Calculated properties

| Formula | Space group | System | Functional | Remark | Defect formation enthalpy ΔH$_{f}$ [eV] |
|---|---|---|---|---|---|
| Y$_{2}$Sc$_{2}$BBr$_{5}$ | C2/m, no. 12 | neutral Sc antisite on the Y site (Sc$_{Y}$), 30 atoms per supercell, pure elements as reference | SCAN+rVV10 | doubtful: it includes the strain energy of another functional's geometry | 0.29 |
| Sc$_{5}$Ir$_{3}$ | P6$_{3}$/mcm, no. 193 | neutral Sc vacancy (V$_{Sc}$) (3-fold site), supercell size: 32 atoms, chemical potential limit: Sc-rich | r2SCAN | - | 3.30 |